Relaxed structures from a DFT study of an adlayer of cod on Rh(100)

They can include metastable forms and reference structures, such as a clean host or a free molecule. Learned potentials proposed many of the starting structures, and made any amorphous part.

A slab (C24H36Rh80), relaxed in rev-vdW-DF2 with the first 48 atoms held:
140
Lattice="10.7803 0 0 0 10.7803 0 0 0 27.5" pbc="T T F"
Rh 0 0 6
Rh 2.695 0 6
Rh 5.39 0 6
Rh 8.085 0 6
Rh 0 2.695 6
Rh 2.695 2.695 6
Rh 5.39 2.695 6
Rh 8.085 2.695 6
Rh 0 5.39 6
Rh 2.695 5.39 6
Rh 5.39 5.39 6
Rh 8.085 5.39 6
Rh 0 8.085 6
Rh 2.695 8.085 6
Rh 5.39 8.085 6
Rh 8.085 8.085 6
Rh 1.347 1.347 7.906
Rh 4.043 1.347 7.906
Rh 6.738 1.347 7.906
Rh 9.433 1.347 7.906
Rh 1.347 4.043 7.906
Rh 4.043 4.043 7.906
Rh 6.738 4.043 7.906
Rh 9.433 4.043 7.906
Rh 1.347 6.738 7.906
Rh 4.043 6.738 7.906
Rh 6.738 6.738 7.906
Rh 9.433 6.738 7.906
Rh 1.347 9.433 7.906
Rh 4.043 9.433 7.906
Rh 6.738 9.433 7.906
Rh 9.433 9.433 7.906
Rh 0 0 9.811
Rh 2.695 0 9.811
Rh 5.39 0 9.811
Rh 8.085 0 9.811
Rh 0 2.695 9.811
Rh 2.695 2.695 9.811
Rh 5.39 2.695 9.811
Rh 8.085 2.695 9.811
Rh 0 5.39 9.811
Rh 2.695 5.39 9.811
Rh 5.39 5.39 9.811
Rh 8.085 5.39 9.811
Rh 0 8.085 9.811
Rh 2.695 8.085 9.811
Rh 5.39 8.085 9.811
Rh 8.085 8.085 9.811
Rh 1.349 1.341 11.73
Rh 4.043 1.343 11.729
Rh 9.434 1.347 11.715
Rh 6.746 1.355 11.729
Rh 1.355 4.04 11.727
Rh 4.057 4.039 11.745
Rh 6.746 4.049 11.747
Rh 9.424 4.051 11.728
Rh 1.342 6.735 11.728
Rh 4.041 6.744 11.736
Rh 6.742 6.731 11.739
Rh 9.42 6.73 11.741
Rh 6.73 9.424 11.736
Rh 9.437 9.419 11.732
Rh 1.36 9.443 11.75
Rh 4.024 9.439 11.764
Rh 10.766 0.008 13.543
Rh 0 2.691 13.527
Rh 8.111 2.688 13.538
Rh 0.005 5.373 13.533
Rh 2.7 5.386 13.545
Rh 5.382 5.394 13.547
Rh 8.103 10.766 13.53
Rh 5.404 0.017 13.581
Rh 2.71 2.683 13.58
Rh 5.41 2.666 13.625
Rh 0.012 8.077 13.6
Rh 2.654 8.06 13.631
Rh 5.38 8.077 13.55
Rh 8.073 8.096 13.553
Rh 2.707 0.043 13.661
Rh 8.082 5.392 13.751
H 6.768 0.089 15.619
C 5.73 0.498 15.608
C 5.75 1.967 15.637
C 2.563 2.243 15.639
H 6.811 2.297 15.634
C 0.473 7.867 15.646
C 1.947 7.924 15.647
H 1.529 0.405 15.748
C 2.57 0.784 15.72
H 1.529 2.652 15.675
C 8.182 4.729 15.782
H 2.484 5.831 15.801
C 7.972 6.144 15.78
H 0.114 6.837 15.842
H 3.452 4.121 16.045
H 7.27 4.157 15.972
H 8.86 6.754 15.986
H 2.313 8.905 15.968
H 10.337 4.517 16.056
H 6.528 7.73 16.14
H 4.779 9.422 16.053
H 5.847 6.088 16.158
H 9.427 8.899 16.206
H 0.092 9.899 16.309
H 9.402 3.046 16.386
C 6.732 6.687 16.448
C 2.661 6.785 16.355
H 3.749 6.955 16.352
C 3.483 3.111 16.478
C 9.386 4.146 16.49
C 10.493 8.878 16.496
C 4.841 10.433 16.499
C 4.968 2.74 16.688
C 3.423 0.145 16.81
H 5.497 3.691 16.856
H 2.875 10.068 17.224
H 3.02 3.209 17.484
H 5.367 10.291 17.469
H 3.469 0.867 17.645
H 5.077 2.185 17.641
H 1.133 6.158 17.768
C 2.153 6.574 17.811
C 9.313 4.564 17.989
H 9.583 5.63 18.049
C 6.929 6.64 17.995
C 10.573 8.56 18.018
H 7.871 7.165 18.23
H 10.221 7.524 18.162
H 2.79 5.816 18.297
H 6.12 7.225 18.465
H 9.847 9.209 18.535
H 10.071 4.005 18.563
C 7.945 4.362 18.584
C 6.934 5.247 18.576
C 2.163 7.854 18.591
C 1.147 8.73 18.65
H 7.748 3.373 19.014
H 5.982 4.919 19.009
H 3.107 8.122 19.08
H 1.309 9.667 19.194

A slab (C24H36Rh80), relaxed in rev-vdW-DF2 with the first 48 atoms held:
140
Lattice="10.7803 0 0 0 10.7803 0 0 0 27.5" pbc="T T F"
Rh 0 0 6
Rh 2.695 0 6
Rh 5.39 0 6
Rh 8.085 0 6
Rh 0 2.695 6
Rh 2.695 2.695 6
Rh 5.39 2.695 6
Rh 8.085 2.695 6
Rh 0 5.39 6
Rh 2.695 5.39 6
Rh 5.39 5.39 6
Rh 8.085 5.39 6
Rh 0 8.085 6
Rh 2.695 8.085 6
Rh 5.39 8.085 6
Rh 8.085 8.085 6
Rh 1.347 1.347 7.906
Rh 4.043 1.347 7.906
Rh 6.738 1.347 7.906
Rh 9.433 1.347 7.906
Rh 1.347 4.043 7.906
Rh 4.043 4.043 7.906
Rh 6.738 4.043 7.906
Rh 9.433 4.043 7.906
Rh 1.347 6.738 7.906
Rh 4.043 6.738 7.906
Rh 6.738 6.738 7.906
Rh 9.433 6.738 7.906
Rh 1.347 9.433 7.906
Rh 4.043 9.433 7.906
Rh 6.738 9.433 7.906
Rh 9.433 9.433 7.906
Rh 0 0 9.811
Rh 2.695 0 9.811
Rh 5.39 0 9.811
Rh 8.085 0 9.811
Rh 0 2.695 9.811
Rh 2.695 2.695 9.811
Rh 5.39 2.695 9.811
Rh 8.085 2.695 9.811
Rh 0 5.39 9.811
Rh 2.695 5.39 9.811
Rh 5.39 5.39 9.811
Rh 8.085 5.39 9.811
Rh 0 8.085 9.811
Rh 2.695 8.085 9.811
Rh 5.39 8.085 9.811
Rh 8.085 8.085 9.811
Rh 4.058 1.348 11.739
Rh 6.738 1.345 11.737
Rh 1.356 1.362 11.729
Rh 9.427 1.354 11.733
Rh 4.039 4.039 11.743
Rh 6.737 4.04 11.727
Rh 4.033 6.729 11.74
Rh 6.737 6.736 11.72
Rh 9.443 6.729 11.736
Rh 1.34 9.416 11.722
Rh 4.035 9.433 11.721
Rh 6.744 9.441 11.717
Rh 9.435 9.431 11.71
Rh 9.433 4.039 11.758
Rh 1.329 4.058 11.758
Rh 1.359 6.715 11.752
Rh 10.773 2.672 13.547
Rh 5.399 5.401 13.526
Rh 8.071 5.395 13.529
Rh 2.71 8.096 13.53
Rh 8.079 8.082 13.526
Rh 0.014 10.773 13.531
Rh 8.091 10.751 13.542
Rh 2.674 0.005 13.551
Rh 2.706 2.67 13.562
Rh 5.395 2.698 13.561
Rh 5.405 8.113 13.592
Rh 10.769 8.126 13.58
Rh 5.374 10.74 13.62
Rh 8.086 2.679 13.704
Rh 2.696 5.405 13.737
Rh 10.773 5.385 13.732
H 10.078 7.563 15.51
H 0.906 2.846 15.621
H 3.404 3.387 15.55
C 2.608 4.167 15.625
C 0.117 6.796 15.574
H 1.795 8.15 15.553
C 5.302 8.663 15.633
C 8.465 2.342 15.738
C 7.059 2.632 15.676
C 5.287 10.139 15.661
H 8.583 0.155 15.81
H 6.402 1.756 15.772
C 3.13 5.484 15.82
H 4.23 5.55 15.83
C 10.378 5.484 15.825
H 4.297 8.245 15.819
H 3.16 10.64 15.796
H 9.276 5.443 15.856
H 9.064 3.203 16.04
H 6.251 10.53 16.026
H 6.474 6.908 16.131
H 5.538 4.106 16.151
C 1.349 7.382 16.239
H 10.06 0.999 16.308
C 1.372 3.605 16.301
H 7.201 4.696 16.32
H 7.343 8.441 16.319
C 4.107 0.011 16.374
H 4.253 1.105 16.428
C 8.958 1.054 16.357
C 6.551 3.815 16.47
C 6.359 7.953 16.468
C 2.498 6.505 16.747
C 0.254 4.523 16.803
H 3.291 7.208 17.038
H 0.984 7.993 17.092
H 1.73 3.002 17.163
H 10.255 3.859 17.201
H 0.588 5.095 17.683
H 2.221 6.003 17.688
H 3.501 9.181 17.699
H 7.371 0.749 17.788
C 8.447 0.972 17.824
C 3.876 10.212 17.8
C 6.502 3.431 17.979
C 6.005 7.926 17.985
H 5.936 2.486 18.064
H 5.006 7.468 18.093
H 3.077 0.015 18.288
H 8.934 0.12 18.328
H 5.915 4.199 18.511
H 6.711 7.238 18.479
C 8.681 2.244 18.589
C 7.853 3.301 18.636
C 5.123 10.229 18.633
C 6.047 9.257 18.688
H 9.645 2.331 19.104
H 5.319 0.37 19.194
H 8.196 4.185 19.186
H 6.941 9.446 19.291

A slab (C24H36Rh80), relaxed in rev-vdW-DF2 with the first 48 atoms held:
140
Lattice="10.7803 0 0 0 10.7803 0 0 0 27.5" pbc="T T F"
Rh 0 0 6
Rh 2.695 0 6
Rh 5.39 0 6
Rh 8.085 0 6
Rh 0 2.695 6
Rh 2.695 2.695 6
Rh 5.39 2.695 6
Rh 8.085 2.695 6
Rh 0 5.39 6
Rh 2.695 5.39 6
Rh 5.39 5.39 6
Rh 8.085 5.39 6
Rh 0 8.085 6
Rh 2.695 8.085 6
Rh 5.39 8.085 6
Rh 8.085 8.085 6
Rh 1.347 1.347 7.906
Rh 4.043 1.347 7.906
Rh 6.738 1.347 7.906
Rh 9.433 1.347 7.906
Rh 1.347 4.043 7.906
Rh 4.043 4.043 7.906
Rh 6.738 4.043 7.906
Rh 9.433 4.043 7.906
Rh 1.347 6.738 7.906
Rh 4.043 6.738 7.906
Rh 6.738 6.738 7.906
Rh 9.433 6.738 7.906
Rh 1.347 9.433 7.906
Rh 4.043 9.433 7.906
Rh 6.738 9.433 7.906
Rh 9.433 9.433 7.906
Rh 0 0 9.811
Rh 2.695 0 9.811
Rh 5.39 0 9.811
Rh 8.085 0 9.811
Rh 0 2.695 9.811
Rh 2.695 2.695 9.811
Rh 5.39 2.695 9.811
Rh 8.085 2.695 9.811
Rh 0 5.39 9.811
Rh 2.695 5.39 9.811
Rh 5.39 5.39 9.811
Rh 8.085 5.39 9.811
Rh 0 8.085 9.811
Rh 2.695 8.085 9.811
Rh 5.39 8.085 9.811
Rh 8.085 8.085 9.811
Rh 1.352 1.348 11.731
Rh 9.426 1.349 11.729
Rh 4.055 1.362 11.739
Rh 6.726 1.356 11.73
Rh 1.341 4.033 11.739
Rh 4.047 4.038 11.739
Rh 6.723 4.028 11.738
Rh 9.427 4.045 11.741
Rh 1.341 6.733 11.733
Rh 4.043 6.738 11.737
Rh 6.74 6.742 11.729
Rh 9.439 6.736 11.749
Rh 1.339 9.438 11.742
Rh 4.042 9.435 11.731
Rh 6.739 9.439 11.72
Rh 9.45 9.425 11.741
Rh 2.71 0.003 13.541
Rh 5.39 0.008 13.542
Rh 2.698 2.688 13.537
Rh 8.09 2.688 13.529
Rh 2.69 5.381 13.536
Rh 5.395 8.114 13.55
Rh 8.1 8.098 13.537
Rh 8.061 10.768 13.536
Rh 10.751 0.029 13.607
Rh 0.011 2.661 13.632
Rh 5.397 5.414 13.593
Rh 8.04 5.394 13.609
Rh 10.773 5.364 13.567
Rh 0.043 8.052 13.647
Rh 2.679 8.083 13.596
Rh 5.385 2.722 13.787
H 8.089 2.658 15.52
H 5.769 7.069 15.517
C 7.291 5.589 15.615
C 5.864 5.953 15.579
C 2.231 7.834 15.639
C 10.616 0.564 15.654
C 10.748 2.034 15.67
H 3.263 4.479 15.686
H 7.924 6.492 15.749
C 0.754 7.867 15.667
H 0.192 5.749 15.758
H 2.616 6.806 15.789
H 6.099 1.358 15.893
H 3.977 2.079 15.943
C 6.025 2.457 15.857
C 4.688 2.912 15.877
H 0.771 0.067 15.973
H 8.482 0.49 16.037
H 2.083 2.255 16
H 9.82 2.526 15.978
H 0.383 8.823 16.058
H 9.272 9.693 16.095
H 4.051 8.877 16.189
C 7.347 3.033 16.287
H 2.589 9.851 16.348
C 4.079 4.189 16.392
C 0.076 6.692 16.358
H 9.774 6.879 16.436
C 9.407 10.754 16.366
C 1.135 2.578 16.467
H 1.125 3.68 16.452
C 2.992 8.833 16.502
C 7.717 4.49 16.565
H 8.819 4.502 16.636
C 4.934 5.42 16.66
H 4.232 6.226 16.912
H 7.662 2.454 17.177
H 3.553 3.937 17.337
H 7.363 4.756 17.583
H 5.522 5.249 17.581
H 1.694 6.045 17.662
C 0.662 6.418 17.772
C 9.536 0.041 17.919
H 1.361 0.986 17.925
C 1.111 2.06 17.934
C 2.962 8.483 18.021
H 3.377 7.468 18.147
H 0.074 5.613 18.244
H 10.465 10.289 18.178
H 8.71 10.225 18.343
H 1.906 2.571 18.505
H 3.664 9.165 18.529
C 9.533 1.406 18.556
C 10.559 2.271 18.593
C 0.636 7.656 18.619
C 1.62 8.565 18.696
H 8.604 1.704 19.053
H 10.406 3.233 19.095
H 10.481 7.858 19.152
H 1.445 9.455 19.31

A slab (C24H36Rh80), relaxed in rev-vdW-DF2 with the first 48 atoms held:
140
Lattice="10.7803 0 0 0 10.7803 0 0 0 27.5" pbc="T T F"
Rh 0 0 6
Rh 2.695 0 6
Rh 5.39 0 6
Rh 8.085 0 6
Rh 0 2.695 6
Rh 2.695 2.695 6
Rh 5.39 2.695 6
Rh 8.085 2.695 6
Rh 0 5.39 6
Rh 2.695 5.39 6
Rh 5.39 5.39 6
Rh 8.085 5.39 6
Rh 0 8.085 6
Rh 2.695 8.085 6
Rh 5.39 8.085 6
Rh 8.085 8.085 6
Rh 1.347 1.347 7.906
Rh 4.043 1.347 7.906
Rh 6.738 1.347 7.906
Rh 9.433 1.347 7.906
Rh 1.347 4.043 7.906
Rh 4.043 4.043 7.906
Rh 6.738 4.043 7.906
Rh 9.433 4.043 7.906
Rh 1.347 6.738 7.906
Rh 4.043 6.738 7.906
Rh 6.738 6.738 7.906
Rh 9.433 6.738 7.906
Rh 1.347 9.433 7.906
Rh 4.043 9.433 7.906
Rh 6.738 9.433 7.906
Rh 9.433 9.433 7.906
Rh 0 0 9.811
Rh 2.695 0 9.811
Rh 5.39 0 9.811
Rh 8.085 0 9.811
Rh 0 2.695 9.811
Rh 2.695 2.695 9.811
Rh 5.39 2.695 9.811
Rh 8.085 2.695 9.811
Rh 0 5.39 9.811
Rh 2.695 5.39 9.811
Rh 5.39 5.39 9.811
Rh 8.085 5.39 9.811
Rh 0 8.085 9.811
Rh 2.695 8.085 9.811
Rh 5.39 8.085 9.811
Rh 8.085 8.085 9.811
Rh 9.429 1.349 11.732
Rh 1.354 1.356 11.727
Rh 4.057 1.351 11.738
Rh 6.741 1.351 11.737
Rh 1.337 4.046 11.749
Rh 4.032 4.048 11.747
Rh 6.733 4.04 11.734
Rh 9.425 4.029 11.75
Rh 1.365 6.712 11.744
Rh 4.035 6.738 11.742
Rh 6.729 6.737 11.725
Rh 9.432 6.729 11.729
Rh 1.346 9.42 11.726
Rh 4.038 9.433 11.728
Rh 6.749 9.439 11.72
Rh 9.443 9.429 11.722
Rh 2.681 0.012 13.548
Rh 10.778 2.665 13.549
Rh 5.385 5.4 13.536
Rh 8.067 5.391 13.534
Rh 2.706 8.099 13.545
Rh 8.097 8.087 13.528
Rh 0.02 10.767 13.539
Rh 8.098 10.757 13.537
Rh 2.701 2.677 13.553
Rh 5.384 2.703 13.555
Rh 10.749 5.402 13.622
Rh 0.023 8.047 13.619
Rh 5.415 8.119 13.6
Rh 5.387 10.751 13.616
Rh 8.079 2.676 13.72
Rh 2.663 5.415 13.771
H 2.066 8.401 15.512
H 3.262 3.52 15.644
C 5.399 8.697 15.638
C 8.616 2.369 15.742
C 7.215 2.672 15.728
H 0.764 3.147 15.658
C 2.53 4.355 15.7
H 9.347 5.981 15.668
C 10.455 5.954 15.666
C 0.176 7.335 15.652
C 5.389 10.173 15.662
H 8.702 0.185 15.864
H 6.549 1.808 15.858
C 3.113 5.644 15.865
H 4.215 5.658 15.862
H 10.167 8.073 15.904
H 4.402 8.283 15.86
H 3.273 10.683 15.872
H 9.244 3.227 15.993
H 6.367 10.565 15.988
H 6.573 6.936 16.108
H 5.712 4.172 16.181
H 10.213 1.014 16.286
C 1.231 3.91 16.331
H 7.386 4.753 16.302
C 1.514 7.742 16.252
H 7.462 8.465 16.254
C 4.238 0.057 16.412
C 9.114 1.088 16.372
H 4.389 1.151 16.444
C 6.48 7.985 16.44
C 6.731 3.882 16.492
C 0.165 4.943 16.704
C 2.538 6.723 16.773
H 10.068 4.37 17.037
H 3.391 7.328 17.111
H 1.311 8.457 17.074
H 1.492 3.339 17.248
H 0.472 5.493 17.607
H 2.167 6.245 17.693
H 3.682 9.249 17.783
H 7.577 0.845 17.866
C 8.655 1.063 17.859
C 4.069 10.277 17.854
C 6.718 3.54 18.012
C 6.179 7.973 17.969
H 6.149 2.601 18.138
H 5.178 7.529 18.114
H 3.297 0.093 18.37
H 9.156 0.228 18.378
H 6.892 7.278 18.443
H 6.152 4.325 18.541
C 8.918 2.36 18.572
C 8.09 3.417 18.627
C 5.351 10.291 18.632
C 6.265 9.308 18.658
H 9.904 2.465 19.041
H 8.454 4.313 19.141
H 5.578 0.434 19.177
H 7.185 9.491 19.222

A slab (C32H48Rh80), relaxed in rev-vdW-DF2 with the first 48 atoms held:
160
Lattice="10.7803 0 0 0 10.7803 0 0 0 27.5" pbc="T T F"
Rh 0 0 6
Rh 2.695 0 6
Rh 5.39 0 6
Rh 8.085 0 6
Rh 0 2.695 6
Rh 2.695 2.695 6
Rh 5.39 2.695 6
Rh 8.085 2.695 6
Rh 0 5.39 6
Rh 2.695 5.39 6
Rh 5.39 5.39 6
Rh 8.085 5.39 6
Rh 0 8.085 6
Rh 2.695 8.085 6
Rh 5.39 8.085 6
Rh 8.085 8.085 6
Rh 1.347 1.347 7.906
Rh 4.043 1.347 7.906
Rh 6.738 1.347 7.906
Rh 9.433 1.347 7.906
Rh 1.347 4.043 7.906
Rh 4.043 4.043 7.906
Rh 6.738 4.043 7.906
Rh 9.433 4.043 7.906
Rh 1.347 6.738 7.906
Rh 4.043 6.738 7.906
Rh 6.738 6.738 7.906
Rh 9.433 6.738 7.906
Rh 1.347 9.433 7.906
Rh 4.043 9.433 7.906
Rh 6.738 9.433 7.906
Rh 9.433 9.433 7.906
Rh 0 0 9.811
Rh 2.695 0 9.811
Rh 5.39 0 9.811
Rh 8.085 0 9.811
Rh 0 2.695 9.811
Rh 2.695 2.695 9.811
Rh 5.39 2.695 9.811
Rh 8.085 2.695 9.811
Rh 0 5.39 9.811
Rh 2.695 5.39 9.811
Rh 5.39 5.39 9.811
Rh 8.085 5.39 9.811
Rh 0 8.085 9.811
Rh 2.695 8.085 9.811
Rh 5.39 8.085 9.811
Rh 8.085 8.085 9.811
Rh 1.346 1.348 11.741
Rh 4.042 1.347 11.741
Rh 6.737 1.348 11.741
Rh 9.432 1.347 11.741
Rh 1.341 4.044 11.731
Rh 4.044 4.043 11.732
Rh 6.731 4.044 11.731
Rh 9.434 4.043 11.732
Rh 1.345 6.737 11.741
Rh 4.04 6.739 11.741
Rh 6.735 6.737 11.741
Rh 9.43 6.739 11.741
Rh 1.349 9.432 11.732
Rh 4.036 9.431 11.731
Rh 6.739 9.432 11.732
Rh 9.426 9.432 11.731
Rh 5.385 5.402 13.542
Rh 10.775 5.402 13.542
Rh 2.69 8.073 13.542
Rh 8.08 8.074 13.542
Rh 2.677 0.007 13.556
Rh 8.067 0.007 13.557
Rh 2.678 2.728 13.609
Rh 5.372 2.688 13.556
Rh 8.069 2.729 13.61
Rh 10.762 2.687 13.557
Rh 2.69 5.364 13.621
Rh 8.08 5.364 13.62
Rh 5.385 8.111 13.621
Rh 10.775 8.111 13.62
Rh 5.373 10.747 13.609
Rh 10.763 10.746 13.61
C 2.518 3.302 15.64
C 7.918 3.304 15.641
C 2.474 4.775 15.646
C 7.859 4.777 15.646
C 5.163 8.699 15.646
C 10.56 8.696 15.646
C 5.217 10.172 15.641
C 10.61 10.17 15.641
H 5.812 2.743 15.696
H 0.406 2.76 15.687
H 3.108 10.728 15.691
H 8.499 10.716 15.693
H 1.444 5.144 15.817
H 6.824 5.136 15.813
H 4.129 8.337 15.813
H 9.528 8.331 15.816
H 3.482 2.935 16.027
H 8.886 2.947 16.026
H 0.795 10.533 16.027
H 6.183 10.533 16.027
C 4.048 0.107 16.292
C 9.438 0.099 16.294
H 4.224 1.191 16.305
H 9.609 1.184 16.308
H 1.512 1.51 16.303
H 6.931 1.503 16.308
C 1.343 2.595 16.29
C 6.752 2.587 16.296
H 3.522 6.543 16.315
H 8.883 6.56 16.311
H 0.818 6.922 16.31
H 6.196 6.923 16.314
H 4.476 5.053 16.405
H 9.855 5.083 16.411
H 1.78 8.405 16.405
H 7.16 8.405 16.411
C 3.465 5.473 16.564
C 8.839 5.491 16.564
C 0.767 7.991 16.562
C 6.146 7.992 16.565
C 1.049 3.097 17.727
C 6.457 3.086 17.733
H 0.684 4.136 17.669
H 6.078 4.12 17.674
H 8.775 9.339 17.672
H 3.377 9.351 17.671
C 3.75 10.387 17.729
C 9.145 10.376 17.731
H 2.933 0.217 18.143
H 8.327 0.202 18.148
H 0.227 2.493 18.14
H 5.643 2.474 18.149
C 3.063 5.362 18.065
C 8.431 5.382 18.064
H 2.024 5.724 18.146
H 7.384 5.722 18.138
H 10.103 7.744 18.142
H 4.694 7.756 18.14
C 0.364 8.098 18.064
C 5.738 8.103 18.065
C 2.262 3.027 18.603
C 7.672 3.034 18.607
H 3.683 6.071 18.637
H 9.032 6.106 18.635
H 0.978 7.383 18.633
H 6.346 7.385 18.637
C 4.964 10.446 18.605
C 10.36 10.439 18.605
C 3.168 4.009 18.713
C 8.56 4.033 18.716
C 0.478 9.45 18.714
C 5.859 9.454 18.715
H 5.147 0.602 19.144
H 10.541 0.596 19.142
H 2.436 2.088 19.141
H 7.862 2.099 19.144
H 4.045 3.838 19.344
H 9.441 3.879 19.347
H 1.358 9.613 19.344
H 6.738 9.614 19.347

A slab (C32H48Rh80), relaxed in rev-vdW-DF2 with the first 48 atoms held:
160
Lattice="10.7803 0 0 0 10.7803 0 0 0 27.5" pbc="T T F"
Rh 0 0 6
Rh 2.695 0 6
Rh 5.39 0 6
Rh 8.085 0 6
Rh 0 2.695 6
Rh 2.695 2.695 6
Rh 5.39 2.695 6
Rh 8.085 2.695 6
Rh 0 5.39 6
Rh 2.695 5.39 6
Rh 5.39 5.39 6
Rh 8.085 5.39 6
Rh 0 8.085 6
Rh 2.695 8.085 6
Rh 5.39 8.085 6
Rh 8.085 8.085 6
Rh 1.347 1.347 7.906
Rh 4.043 1.347 7.906
Rh 6.738 1.347 7.906
Rh 9.433 1.347 7.906
Rh 1.347 4.043 7.906
Rh 4.043 4.043 7.906
Rh 6.738 4.043 7.906
Rh 9.433 4.043 7.906
Rh 1.347 6.738 7.906
Rh 4.043 6.738 7.906
Rh 6.738 6.738 7.906
Rh 9.433 6.738 7.906
Rh 1.347 9.433 7.906
Rh 4.043 9.433 7.906
Rh 6.738 9.433 7.906
Rh 9.433 9.433 7.906
Rh 0 0 9.811
Rh 2.695 0 9.811
Rh 5.39 0 9.811
Rh 8.085 0 9.811
Rh 0 2.695 9.811
Rh 2.695 2.695 9.811
Rh 5.39 2.695 9.811
Rh 8.085 2.695 9.811
Rh 0 5.39 9.811
Rh 2.695 5.39 9.811
Rh 5.39 5.39 9.811
Rh 8.085 5.39 9.811
Rh 0 8.085 9.811
Rh 2.695 8.085 9.811
Rh 5.39 8.085 9.811
Rh 8.085 8.085 9.811
Rh 1.338 1.349 11.73
Rh 6.751 1.348 11.747
Rh 9.418 1.349 11.743
Rh 4.047 1.352 11.725
Rh 1.361 4.042 11.747
Rh 4.028 4.041 11.743
Rh 6.728 4.041 11.73
Rh 9.437 4.039 11.725
Rh 1.338 6.739 11.73
Rh 4.047 6.742 11.725
Rh 6.751 6.738 11.747
Rh 9.418 6.739 11.743
Rh 1.361 9.432 11.747
Rh 4.028 9.431 11.743
Rh 6.728 9.431 11.73
Rh 9.437 9.429 11.725
Rh 5.392 0.004 13.529
Rh 0.002 5.386 13.529
Rh 5.392 5.394 13.529
Rh 0.002 10.776 13.529
Rh 2.711 0.04 13.613
Rh 2.667 2.664 13.628
Rh 5.369 2.693 13.552
Rh 8.057 2.726 13.628
Rh 10.759 2.697 13.552
Rh 8.101 5.35 13.613
Rh 2.711 5.431 13.612
Rh 2.667 8.055 13.628
Rh 5.369 8.083 13.552
Rh 8.057 8.116 13.628
Rh 10.76 8.088 13.552
Rh 8.101 10.74 13.613
C 2.625 0.634 15.644
C 8.015 4.756 15.644
C 2.625 6.024 15.644
C 8.015 10.146 15.644
C 2.484 2.101 15.665
H 0.32 2.362 15.702
H 5.711 3.027 15.704
C 7.875 3.289 15.665
C 2.485 7.491 15.665
H 0.321 7.753 15.704
H 5.71 8.418 15.702
C 7.874 8.679 15.665
H 1.659 0.133 15.846
H 7.049 5.256 15.846
H 1.659 5.524 15.846
H 7.049 10.646 15.846
H 3.387 2.586 16.07
H 8.778 2.805 16.07
H 3.388 7.975 16.07
H 8.777 8.194 16.07
H 9.379 0.958 16.21
H 3.99 4.432 16.209
H 9.379 6.348 16.209
H 3.989 9.823 16.21
C 1.22 2.625 16.323
C 6.612 2.765 16.324
C 1.222 8.015 16.324
C 6.611 8.155 16.323
H 4.648 0.677 16.389
H 6.638 1.668 16.383
H 1.245 3.722 16.382
H 10.039 4.715 16.388
H 4.649 6.066 16.388
H 6.636 7.058 16.382
H 1.247 9.112 16.383
H 10.038 10.104 16.389
C 3.735 0.068 16.515
C 9.125 5.323 16.514
C 3.735 5.457 16.514
C 9.124 10.712 16.515
H 0.752 0.95 17.618
H 6.144 4.439 17.62
H 0.754 6.341 17.62
H 6.143 9.83 17.618
C 0.981 2.022 17.736
C 6.374 3.368 17.738
C 0.984 7.412 17.738
C 6.372 8.758 17.737
C 3.31 0.028 18.011
H 2.338 4.896 18.049
C 3.31 5.416 18.01
C 8.7 5.364 18.01
H 7.728 5.883 18.049
C 8.699 10.753 18.011
H 7.728 0.493 18.05
H 2.338 10.287 18.05
H 0.084 2.497 18.165
H 5.478 2.891 18.167
H 0.087 7.888 18.167
H 5.475 8.283 18.165
H 9.411 0.614 18.552
C 2.16 2.192 18.649
C 7.554 3.198 18.649
H 4.022 4.773 18.55
H 9.412 6.007 18.55
C 2.163 7.582 18.649
C 7.551 8.588 18.649
H 4.022 10.166 18.552
C 3.195 1.343 18.729
C 8.588 4.05 18.729
C 3.197 6.731 18.729
C 8.585 9.438 18.729
H 7.583 2.291 19.259
H 2.187 3.099 19.259
H 7.578 7.681 19.259
H 2.192 8.488 19.259
H 4.016 1.598 19.408
H 9.41 3.795 19.407
H 4.02 6.985 19.407
H 9.407 9.183 19.408
